Al2LaSiSn (space group P3m1) was studied in r2SCAN, where its ΔH_f equals -0.38 eV/atom.